DFT results

Task: estimate the r²SCAN result for Ti2ZnGe3 in Amm2.
Answer: density of states within about 0.2 eV of the Fermi energy 0.474 states/eV per atom

Task: estimate the HSE06 result for Ir4NiAu in P4/mmm, #123.
Answer: density of states within about 0.2 eV of the Fermi energy 0.619 states/eV per atom, polycrystalline shear modulus in the Voigt-Reuss-Hill approximation 138.2 GPa, Hill-averaged Young's modulus 357.6 GPa, C11 534.4 GPa, C12 178.6 GPa and C13 211.8 GPa

Q: What does WC give for ScPd2Ag in P4/mmm, #123 (at the lattice parameters of ScPd2Cu)?
A: The density of states within about 0.2 eV of the Fermi energy is 0.262 states/eV per atom and the average Fermi velocity is 2.828 10⁵ m/s.

Q: What does LDA (VWN) give for NbP2 (niobium diphosphide) in Immm, #71?
A: The density of states within about 0.2 eV of the Fermi energy is 0.159 states/eV per atom.

Task: estimate the r²SCAN result for Sn7C in P-43m (+3% shear strain between [001] and [110]).
Answer: density of states within about 0.2 eV of the Fermi energy 0.289 states/eV per atom, strain energy 2.135 meV atom⁻¹ and shearing stress (τ) 0.799 GPa

Q: What does r²SCAN give for Ga2Al2N3As in P3m1 (+3% biaxial strain in the (0001) plane)?
A: The density of states within about 0.2 eV of the Fermi energy is 0.076 states/eV per atom, the strain energy is 18.36 meV atom⁻¹ and the mean in-plane normal stress in the tension-positive convention is 7.392 GPa.

Q: What does MS1 give for W2TiSi2C5 in R3m, #160?
A: The density of states within about 0.2 eV of the Fermi energy is 0.335 states/eV per atom.

Task: estimate the WC result for ordered W0.5Mo0.5Ge0.5Si1.5 in Amm2, #38.
Answer: density of states within about 0.2 eV of the Fermi energy 0.103 states/eV per atom

Task: estimate the PBEsol result for TiCu5 in Cmmm.
Answer: density of states within about 0.2 eV of the Fermi energy 0.764 states/eV per atom, polycrystalline shear modulus in the Voigt-Reuss-Hill approximation 50.71 GPa, Hill-averaged Young's modulus 137.5 GPa, Poisson's ratio (Voigt–Reuss–Hill average) 0.356, aggregate compressional wave velocity VP 5.219 km s⁻¹ and S-wave velocity of the polycrystalline material 2.470 km s⁻¹

Q: What does HSE06 give for CaGe2Zn2 in I4/mmm?
A: The density of states within about 0.2 eV of the Fermi energy is 0.167 states/eV per atom.

Q: What does PBEsol give for NbCoMo4 in Cmm2, #35 (+2.4% (001) biaxial strain, out-of-plane dimension fixed)?
A: The density of states within about 0.2 eV of the Fermi energy is 0.794 states/eV per atom, the strain energy is 29.28 meV atom⁻¹ and the mean in-plane normal stress in the tension-positive convention is 12.45 GPa.

Q: What does LDA give for Ca2LuS3 in P-3m1, #164?
A: The density of states within about 0.2 eV of the Fermi energy is 0.200 states/eV per atom.

Task: estimate the PBEsol result for LaHg3Al in I4mm, #107 (at the lattice parameters of LaZn3Al).
Answer: density of states within about 0.2 eV of the Fermi energy 0.372 states/eV per atom

Q: What does HSE12s give for GeNb3C3Sn in Pmm2 (+1% biaxial strain in the (001) plane)?
A: The density of states within about 0.2 eV of the Fermi energy is 0.385 states/eV per atom.

Q: What does r²SCAN give for Zr2VIn3 in R-3m (on the lattice of Zr2VAl3)?
A: The density of states within about 0.2 eV of the Fermi energy is 0.550 states/eV per atom, the spin polarisation in the vicinity of the Fermi level is -6.26 % and the highest spin magnetic moment among all atomic sites is 1.500 μ_B.

Q: What does LDA (VWN) give for Pt2Zn4AlSi in P-6m2?
A: The density of states within about 0.2 eV of the Fermi energy is 0.162 states/eV per atom.

Task: estimate the r²SCAN result for A15 Cr3Pt (pressure: 6 GPa).
Answer: density of states within about 0.2 eV of the Fermi energy 1.404 states/eV per atom

Q: What does PBEsol give for Ru2Ni3Ag in P4/mmm, #123 (at the lattice parameters of Fe2Ni3Ag)?
A: The density of states within about 0.2 eV of the Fermi energy is 1.244 states/eV per atom.

Q: What does optB86b-vdW give for Y3GaO in Pm-3m?
A: The density of states within about 0.2 eV of the Fermi energy is 0.543 states/eV per atom.

Q: What does PBEsol give for CdV2Te4 in C2/m, #12?
A: The density of states within about 0.2 eV of the Fermi energy is 0.293 states/eV per atom, the spin polarisation in the vicinity of the Fermi level is 72.77 % and the highest spin magnetic moment among all atomic sites is 1.992 μ_B.

Q: What does PBEsol give for PtAg5 in Cmmm, #65?
A: The density of states within about 0.2 eV of the Fermi energy is 0.274 states/eV per atom, the polycrystalline shear modulus in the Voigt-Reuss-Hill approximation is 43.38 GPa, the Hill-averaged Young's modulus is 118.0 GPa, the Poisson's ratio (Voigt–Reuss–Hill average) is 0.360, the aggregate compressional wave velocity VP is 3.990 km s⁻¹ and the S-wave velocity of the polycrystalline material is 1.864 km s⁻¹.

Task: estimate the HSE06 result for TiNbRu4Al2 in Pmm2, #25.
Answer: density of states within about 0.2 eV of the Fermi energy 0.536 states/eV per atom

Task: estimate the SG4 result for ScPdNi4 in F-43m, #216 (+3% axial strain in the [110] direction).
Answer: density of states within about 0.2 eV of the Fermi energy 1.181 states/eV per atom, strain energy 7.555 meV atom⁻¹ and σ (uniaxial, tension positive) 6.291 GPa

Task: estimate the PBEsol result for PdB4 in R-3m.
Answer: density of states within about 0.2 eV of the Fermi energy 0.124 states/eV per atom, direction-averaged ωp 5.040 eV, ħω_p,ab 4.618 eV, ωp ∥ c 5.793 eV, direction-averaged ρλ 15.59 10⁻¹⁶ Ω m² and ρ0λ within the basal plane 18.02 10⁻¹⁶ Ω m²